r2SCAN molecular dynamics run on clean Si(100)-p(2×2) buckled-dimer surface after addition of 1.7 HCl per nm², recoil ejection of SiCl from the surface, SiCl group with 3 Si–Si bonds to the solid and its Si at 1.94 Å below the outermost atom, launched as a whole along the outward normal, 1.18 nm² surface cell, T = 0 K (remark: not checked against measurements) finished: estimated outward kinetic energy of the ejected SiCl after a recoil of 9.443 eV = 0.04 eV, estimated outward kinetic energy of the ejected SiCl after a recoil of 9.962 eV = 0.74 eV, estimated outward kinetic energy of the ejected SiCl after a recoil of 11.14 eV = 3.22 eV